## Ge adatom on Ni(100)
transition-state theory on r2SCAN+rVV10 with RPBE's prefactor results
remark: this method missed its lab check on barriers; the prefactor is assumed, and may be tenfold off
exchange rate per path with a surface atom at 25 °C: 1.1e-06 s⁻¹
exchange rate per path with a surface atom at 100 °C: 0.0058 s⁻¹
exchange rate per path with a surface atom at 250 °C: 100 s⁻¹
exchange rate per path with a surface atom at 400 °C: 22000 s⁻¹

## isolated W adatom on Cu(111) with 25% Bi in the top layer
transition-state theory on r2SCAN+rVV10 results
remark: not checked against measurements; the adatom is metastable, as it's lower once it enters or rearranges the surface; functionals disagree on its spin; the added element's arrangement is assumed; the prefactor is assumed, and may be tenfold off
exchange rate per path with a surface atom at 25 °C: 1.7 s⁻¹
exchange rate per path with a surface atom at 100 °C: 500 s⁻¹
exchange rate per path with a surface atom at 250 °C: 330000 s⁻¹
exchange rate per path with a surface atom at 400 °C: 1.2e+07 s⁻¹

## V adatom on Au(111)
transition-state theory on RPBE with r2SCAN+rVV10's prefactor results
remark: the same calculation in r2SCAN+rVV10 missed its lab check on barriers; the prefactor is assumed, and may be tenfold off
exchange rate per path with a surface atom at 25 °C: 1.9e+08 s⁻¹
exchange rate per path with a surface atom at 100 °C: 1.3e+09 s⁻¹
exchange rate per path with a surface atom at 250 °C: 1.1e+10 s⁻¹
exchange rate per path with a surface atom at 400 °C: 3.8e+10 s⁻¹

## W adatom on Mo(211)
transition-state theory on r2SCAN+rVV10 results
remark: this method missed its lab check on barriers; the adatom is metastable, as it's lower once it enters or rearranges the surface; the program warned about an electronic state; the slab's magnetism may be an artefact; the prefactor is assumed, and may be tenfold off
exchange rate per path with a surface atom at 25 °C: 8.9e-10 s⁻¹
exchange rate per path with a surface atom at 100 °C: 1.7e-05 s⁻¹
exchange rate per path with a surface atom at 250 °C: 1.4 s⁻¹
exchange rate per path with a surface atom at 400 °C: 700 s⁻¹

## a single W adatom on Al(111) under 3% of biaxial tension
transition-state theory on RPBE results
remark: not checked against measurements; functionals disagree on its spin; the prefactor is assumed, and may be tenfold off
exchange rate per path with a surface atom at 25 °C: 8e+08 s⁻¹
exchange rate per path with a surface atom at 100 °C: 6.1e+09 s⁻¹
exchange rate per path with a surface atom at 250 °C: 6.6e+10 s⁻¹
exchange rate per path with a surface atom at 400 °C: 2.7e+11 s⁻¹

## Rh adatom on Pt(100)
transition-state theory on r2SCAN+rVV10 results
remark: this method missed its lab check on barriers; functionals disagree on its spin; the prefactor is assumed, and may be tenfold off
exchange rate per path with a surface atom at 25 °C: 19000 s⁻¹
exchange rate per path with a surface atom at 100 °C: 860000 s⁻¹
exchange rate per path with a surface atom at 250 °C: 6.6e+07 s⁻¹
exchange rate per path with a surface atom at 400 °C: 7.3e+08 s⁻¹

## Hf adatom on Pd(100)
transition-state theory on PBEsol results
remark: the same calculation in r2SCAN+rVV10 missed its lab check on barriers; the prefactor is assumed, and may be tenfold off
exchange rate per path with a surface atom at 25 °C: 210 s⁻¹
exchange rate per path with a surface atom at 100 °C: 22000 s⁻¹
exchange rate per path with a surface atom at 250 °C: 4.4e+06 s⁻¹
exchange rate per path with a surface atom at 400 °C: 8.3e+07 s⁻¹

## Cu adatom on Ag(110)
transition-state theory on PBEsol with r2SCAN+rVV10's prefactor results
remark: the same calculation in r2SCAN+rVV10 missed its lab check on barriers; the prefactor is assumed, and may be tenfold off
exchange rate per path with a surface atom at 25 °C: 6.1e+06 s⁻¹
exchange rate per path with a surface atom at 100 °C: 8e+07 s⁻¹
exchange rate per path with a surface atom at 250 °C: 1.5e+09 s⁻¹
exchange rate per path with a surface atom at 400 °C: 7.7e+09 s⁻¹

## Rh monomer on a pseudomorphic Co monolayer supported on Rh(111)
transition-state theory on PBEsol results
remark: not checked against measurements; a lower site may have been missed; it's partly embedded in the top layer; the added element's arrangement is assumed; the prefactor is assumed, and may be tenfold off
exchange rate per path with a surface atom at 25 °C: 140 s⁻¹
exchange rate per path with a surface atom at 100 °C: 17000 s⁻¹
exchange rate per path with a surface atom at 250 °C: 4.2e+06 s⁻¹
exchange rate per path with a surface atom at 400 °C: 8.9e+07 s⁻¹

## isolated W adatom on 2 ML of pseudomorphic Pt on Ir(111)
transition-state theory on RPBE with r2SCAN+rVV10's prefactor results
remark: not checked against measurements; the added element's arrangement is assumed; the prefactor is assumed, and may be tenfold off
exchange rate per path with a surface atom at 25 °C: 160 s⁻¹
exchange rate per path with a surface atom at 100 °C: 20000 s⁻¹
exchange rate per path with a surface atom at 250 °C: 4.9e+06 s⁻¹
exchange rate per path with a surface atom at 400 °C: 1e+08 s⁻¹

## isolated Co adatom on Ta(110) with 25% Cu in the top layer
transition-state theory on RPBE with r2SCAN+rVV10's prefactor results
remark: not checked against measurements; the adatom is metastable, as it's lower once it enters or rearranges the surface; functionals disagree on its spin; the added element's arrangement is assumed; the prefactor is assumed, and may be tenfold off
exchange rate per path with a surface atom at 25 °C: 160 s⁻¹
exchange rate per path with a surface atom at 100 °C: 21000 s⁻¹
exchange rate per path with a surface atom at 250 °C: 5.4e+06 s⁻¹
exchange rate per path with a surface atom at 400 °C: 1.2e+08 s⁻¹

## isolated Cu adatom on Ru(0001) with 25% Bi in the top layer
transition-state theory on RPBE with PBEsol's prefactor results
remark: not checked against measurements; the clean slab's structure differs between functionals; the added element's arrangement is assumed; the prefactor is assumed, and may be tenfold off
exchange rate per path with a surface atom at 25 °C: 64 s⁻¹
exchange rate per path with a surface atom at 100 °C: 9700 s⁻¹
exchange rate per path with a surface atom at 250 °C: 2.9e+06 s⁻¹
exchange rate per path with a surface atom at 400 °C: 6.9e+07 s⁻¹

## Si adatom on W(100)
transition-state theory on r2SCAN+rVV10 results
remark: this method missed its lab check on barriers; the slab's magnetism may be an artefact; the prefactor is assumed, and may be tenfold off
exchange rate per path with a surface atom at 25 °C: 5.9e-29 s⁻¹
exchange rate per path with a surface atom at 100 °C: 1.1e-20 s⁻¹
exchange rate per path with a surface atom at 250 °C: 3.1e-11 s⁻¹
exchange rate per path with a surface atom at 400 °C: 5.4e-06 s⁻¹

## Ni adatom on Nb(100)
transition-state theory on r2SCAN+rVV10 results
remark: this method missed its lab check on barriers; the prefactor is assumed, and may be tenfold off
exchange rate per path with a surface atom at 25 °C: 2.3e-08 s⁻¹
exchange rate per path with a surface atom at 100 °C: 0.00024 s⁻¹
exchange rate per path with a surface atom at 250 °C: 9.1 s⁻¹
exchange rate per path with a surface atom at 400 °C: 3200 s⁻¹